Computed values

Crystal; Space group; System; Functional; Remark; Result
Te-I; -; Fe interstitial (Fe_{i}); HSE06; -; "nearest-neighbour distance d_NN of Fe (neighbour: Te), charge +2 2.66 Å; nearest-neighbour distance d_NN of Fe (neighbour: Te), charge +1 2.58 Å"
hydroxylated α-Al2O3(0001), with 15.3 bridging OH per nm²; -; "band of the O-H stretch of weakly hydrogen-bonded OH bonded to two Al (the higher in wavenumber of 2 such; 2 modes per cell) at the reacting site after the step Ru(chd)(CO)3 → Ru(chd)(CO)2* + CO (chd = 1,3-cyclohexadiene), 1.4 nm² cell"; GGA-PBEsol; "such values missed their lab check in r2SCAN+rVV10; the product may have lower forms"; intensity-weighted mean harmonic frequency 3715 1/cm
Si dangling bond (backed by two Si and one O) with added SH near the interface of HfO2/SiO2 on Si(001); -; d = 0.5 Å into Si, interface 4: lower Si(001)/SiO2; HSE06; "one site in one model; shallow levels aren't counted; a lower structure may be missing; its depth differs with its charge"; defect charge stable across the Si bandgap 0.00 e
adlayer of atomic H on Al/Cu-terminated η2-CuAl(001) (axes b < c < a); -; supercell area of 1.23 nm²; optB88-vdW//rev-vdW-DF2; not checked against measurements; "integral formation energy per adsorbate at 0.8 nm⁻², referred to gaseous H2 -0.26 eV; integral formation energy per adsorbate at 4.1 nm⁻², referred to gaseous H2 -0.09 eV; integral formation energy per adsorbate at 6.5 nm⁻², referred to gaseous H2 -0.05 eV; integral formation energy per adsorbate at 8.1 nm⁻², referred to gaseous H2 -0.03 eV"
non-crystalline In-Zn oxide of metal composition In:Zn = 1:2; -; O atom (bonded to 1 In and 3 Zn at 1.97 to 2.05 Å), no defects, quench #5; LAK on r2SCAN geometries; "such values missed their lab check; a learned potential made the glass"; ¹⁷O QCC (C_Q) -3.05 MHz
step N2H4* → NH2NH* + H* on TMM-precovered Ru(0001) (2.9 TMM/nm²); -; 1.02 nm² cell, tmm: trimethylenemethane; harmonic transition-state theory on r2SCAN+rVV10//rev-vdW-DF2; the same calculation in rev-vdW-DF2 missed its lab check on clean surfaces' barriers; "log10(k_f/s⁻¹) at 200 °C 8.2; log10(k_f/s⁻¹) at 300 °C 9.3; log10(k_f/s⁻¹) at 400 °C 10.0; log10 of the reverse rate constant in s⁻¹ at 300 °C, per site at unit coverages 2.1"
one Au atom on free-standing monolayer 1H-MoS2 with two S vacancies, one in each face and as close as they can be, at 6% biaxial tension; -; -; r2SCAN+rVV10; this method missed its lab check; "−ΔE_ads at the most stable site, relative to the free atom 4.35 eV; saddle-point energy for permeation relative to the free atom -4.25 eV; energy change on moving one Au atom from the bulk to its most stable site -0.53 eV; saddle-point energy for Au permeation through the sheet, relative to bulk Au -0.44 eV; energy relative to an adatom on the pristine sheet at its deepest site -3.24 eV; energy relative to an adatom on the pristine sheet at the transition state for passing through -3.15 eV"
adsorbate-free Al(111); -; loss peak (mostly the symmetric C-H stretch of CH3 bonded to N) in the infrared difference spectrum (after less before, reacting groups only, field normal to the surface, 20 cm-1 line width) of the step SiMe3* → SiMe2* + Me* (earlier: SiMe3(NMe2) dissociates at its bond to NMe2), 1.1 nm² surface cell; r2SCAN+rVV10; "not checked against measurements; the product may have lower forms"; equivalent single-line IR intensity of the bleach (peak-height basis, per cell) 2.9 km/mol
cleavage of adsorbed SiH3Cl to adsorbed SiH2Cl plus adsorbed H on Ru/Si-terminated CsCl-type RuSi(110) precovered to 2.1 tmm per nm²; -; 0.97 nm² cell, tmm: trimethylenemethane; harmonic transition-state theory on RPBE//rev-vdW-DF2; it may split as it lands; "log10(k_f/s⁻¹) at 200 °C 10.2; log10(k_f/s⁻¹) at 300 °C 10.7; log10(k_f/s⁻¹) at 400 °C 11.1"
rhombohedral Bi2Se3; R-3m; interstitial As, in the growth that favours it most, with chemical potentials relative to the elements of 0 eV for As; r2SCAN+rVV10 with HSE06 band edges; "a lower state may be missing; not checked against measurements"; "formation energy E_f of the defect with charge +3 for a Fermi level at the top of the valence band 0.07 eV; formation energy E_f of the defect with charge +1 for a Fermi level at the top of the valence band 1.50 eV; formation energy E_f of the defect with charge -1 for a Fermi level at the top of the valence band 2.94 eV; formation energy E_f of the defect with charge -3 for a Fermi level at the top of the valence band 5.29 eV; defect formation energy at mid-gap 1.28 eV"
oxidative addition step from Ru(dmbd)(CO)2 and HF to RuH(dmbd)F(CO)2 (gas phase); -; dmbd: 2,3-dimethylbutadiene; ωB97M-V//ωB97X-D3(BJ); this method missed its lab check on transition metals' reaction enthalpies; "enthalpy change from reactants to products at 298 K -40.4 kJ/mol; molar Gibbs energy change on reaction at 100 °C and a pressure of 1 bar 13.9 kJ/mol; molar Gibbs energy change on reaction at 200 °C and a pressure of 1 bar 28.2 kJ/mol; molar Gibbs energy change on reaction at 300 °C and a pressure of 1 bar 42.3 kJ/mol; molar Gibbs energy change on reaction at 400 °C and a pressure of 1 bar 56.3 kJ/mol"
reconstructed clean monoclinic HfO2(001) after O → 2 F replacement at a density of 2.8 per nm²; -; recoil ejection of HfF from the surface, collective outward-normal kick to HfF including bridging ligands, 4 Hf-O, 1 Hf-F and 1 F-Hf surface bonds, Hf 1.21 Å below the highest atom, 1.06 nm² cell, 0 K; r2SCAN+rVV10 on r2SCAN geometries; not checked against measurements; energy required to fully detach neutral HfF without re-optimisation of either fragment 20.62 eV
α-cristobalite SiO2(101) surface with 4.9 single silanol groups/nm²; -; "reaction O-BH2* + H2O → O-BH(OH)* + H2 (co-reactant's ligand exchange; following O-H* + BH3 → O-BH2* + H2; the grafted B is bonded to one O of the surface), cell area 1.63 nm²"; r2SCAN+rVV10; -; "calculated thin-slab E_g including surface states prior to reaction 6.13 eV; calculated HOMO–LUMO gap of the thin slab at the TS (including surface states) 5.57 eV; calculated final-state band gap E_g of the thin slab (with surface states, without any gas-phase product) 6.64 eV"
the reaction Ni(CH3N(CH3)CH2C(CH3)O)(dmap)* → Ni(dmap)* + CH3N(CH3)CH2C(CH3)O* on Ni(111); -; dmap: 1-dimethylamino-2-propoxide; harmonic transition-state theory on RPBE//rev-vdW-DF2; no saddle was found on the path; "log10(k_f/s⁻¹) at 200 °C 8.8; log10(k_f/s⁻¹) at 300 °C 9.8; log10(k_f/s⁻¹) at 400 °C 10.5"
hydroxylated anatase TiO2(001) surface with a terminal OH density of 4.7 nm⁻²; -; reaction O-H* + Sn(NMe2)4 → O-Sn(NMe2)3* + HNMe2 (first ligand exchange), 1.28 nm² supercell; ωB97M-V//r2SCAN+rVV10; "r2SCAN+rVV10 missed its lab check on barriers; a barrierless path may exist; a higher saddle may lie on the way; other bonds change too; the saddle covers only a later part of the step; the saddle covers only part of the step"; activation energy of the reverse reaction starting from the adsorbed products 0.69 eV
the reaction AlH3(N(CH3)3)* → AlH3* + N(CH3)3* on Mo(110) precovered with 5.3 Br per nm²; -; 1.12 nm² cell; r2SCAN+rVV10//rev-vdW-DF2; "the same calculation in rev-vdW-DF2 missed its lab check on clean surfaces' barriers; the layer rearranges into a higher form than its reference, and a lower one may exist; only an estimate, as no saddle converged"; apparent activation barrier, referenced to the gas-phase reactant -1.30 eV
a-In–Ga–Zn–O with cation ratio In:Ga:Zn = 1:2:1; -; metal with the most spin at an O vacancy (charge +1); HSE06 on r2SCAN geometries; "not checked against measurements; a learned potential made the glass; this method's Ga and In couplings were 30 to 70% too small in two measured radicals; the isotropic part lacks core polarization; such forms are almost never the stable ones; some sites aren't minima in HSE06"; "average Fermi contact coupling A_iso of ⁶⁹Ga over the 25 sites where that is Ga 2125 MHz; minimum isotropic hyperfine coupling constant of ⁶⁹Ga over 25 sites where that is Ga 757 MHz; maximum isotropic hyperfine coupling constant of ⁶⁹Ga over 25 sites where that is Ga 4026 MHz; 1σ scatter of the gallium-69 isotropic hyperfine interaction over 25 sites where that metal is Ga 996 MHz"
(0001) surface of β-Si3N4 bearing 6.0 NH2 and 6.0 NH per square nanometer; -; band of the antisymmetric N-H stretch of weakly hydrogen-bonded NH2 bonded to Si (2 modes per cell) at the reacting site after the step Ru(dmbd)(CO)3 → Ru(dmbd)(CO)2* + CO (dmbd = 2,3-dimethylbutadiene), 1.5 nm² surface cell; r2SCAN+rVV10; "such values missed their lab check in r2SCAN+rVV10; the product may have lower forms; rough for a hydrogen-bonded group"; anharmonic wavenumber ν̃_anh (Morse approximation) 3467 1/cm
amorphous In-Ga-Zn oxide (In:Ga:Zn = 10:1:1); -; "In atom (bonded to 6 O; to 5 O without the defect; 3.82 Å from the defect) at an O vacancy (charge 0; the missing O was bonded to 2 In and 1 Ga; nearest metals In at 1.7 Å, Ga at 1.8 Å, In at 2.6 Å, Zn at 3.7 Å and Ga at 3.8 Å)"; HSE06 on r2SCAN geometries; "such values missed their lab check, which had only other elements; a learned potential made the glass"; ¹¹⁵In C_Q 324 MHz
bare β-Ga2O3(010); -; ordered monolayer of C6H6O (R-OH → RO* + H*, R = phenyl, H* on a surface anion), 1.46 molecules/nm², 1 per cell; r2SCAN+rVV10 on rev-vdW-DF2 geometries; "this kind of calculation missed its lab check; such changes were mostly too negative; includes a rearrangement of the surface"; ΔWF upon coating (vacuum-level offset, band bending not included) -0.15 eV
intermediate structure of the gas-phase reaction Si(OCH3)3(CH2CH2CH3) + Si(OH)(OSiH3)3 ⟶ Si(OH)(OCH3)2(CH2CH2CH3) + Si(OCH3)(OSiH3)3; -; "singlet, with both the old and the new bonds; second reactant: a molecular model of a lone silanol; surface modeled: silica"; ωB97X-D3(BJ); -; "Si–O distance for the longer bond formed in the reaction 1.87 Å; silicon–oxygen Mayer bond order for the longer bond formed during the reaction 0.72"
a-In–Ga–Zn–O with cation ratio In:Ga:Zn = 3:2:1; -; "Ga atom (with a share of the trapped electrons; neighbours O at 1.86, 1.87 and 1.89 Å; nearest metal In at 2.53 Å; 1.68 Å from the defect) at an O vacancy holding one H (charge -1; as H on metal; the missing O was bonded to 2 In and 1 Ga; nearest metals Ga at 1.7 Å, In at 1.8 Å, In at 2.2 Å, Ga at 3.1 Å and Ga at 3.4 Å)"; HSE06 ΔSCF on r2SCAN geometries; "not checked against measurements; a learned potential made the glass; it may ionize in a larger cell; metals trap two of the electrons, and in HSE06 such forms are almost never as stable as charge +1; without the cell's charged background, about 0.2 eV higher per unit of positive charge"; Ga 2p BE shift vs. mean Ga BE of the defect-free film -0.76 eV
a-In–Ga–Zn–O with cation ratio In:Ga:Zn = 1:4:1; -; "O atom (bonded to 2 In and 1 Ga; 2.70 Å from the defect) at an O vacancy holding two H (charge 0; as two H on metals; the missing O was bonded to 3 Ga; nearest metals Ga at 2.1 Å, Ga at 2.3 Å, Ga at 2.9 Å, Zn at 3.0 Å and Ga at 3.2 Å)"; r²SCAN; "such values missed their lab check; a learned potential made the glass; includes a lasting rearrangement of the glass"; "¹⁷O QCC (C_Q) 5.34 MHz; quadrupole asymmetry parameter η 0.31"
elementary step AlCl3* → AlCl2* + Cl* on RhAl(110) (Al/Rh termination, Rh precoverage 15.8 nm⁻²); -; supercell area of 1.01 nm²; harmonic transition-state theory on r2SCAN+rVV10//rev-vdW-DF2; "the same calculation in rev-vdW-DF2 missed its lab check on clean surfaces' barriers; may be too fast, as any rise to the separated fragments isn't counted"; log10 of the probability of reaction per surface impingement from the gas at 300 °C 0.0